First-principles data

harmonic transition-state theory on r²SCAN+rVV10//rev-vdW-DF2 predicts that the reaction CoCl2* + Si* → CoCl* + SiCl* on Co/Si-terminated CoSi(100) precovered with 13.7 Si per nm² (1.17 nm² surface supercell) (remark: the same calculation in rev-vdW-DF2 missed its lab check on clean surfaces' barriers; it may split as it lands; the surface itself rearranges; the barrier may be too high, as the path starts above the reactants' lowest state; a lower path, on which other bonds change too, may exist; the path may rise further; the barrier may be too low, as DFT didn't follow the whole path; only an estimate, as no saddle converged; the slab's lower magnetic state isn't used) has a 200 °C forward rate constant per site at unit coverages, log10(k/s⁻¹) of -2.0, a 300 °C forward rate constant per site at unit coverages, log10(k/s⁻¹) of 0.7 and a 400 °C forward rate constant per site at unit coverages, log10(k/s⁻¹) of 2.6.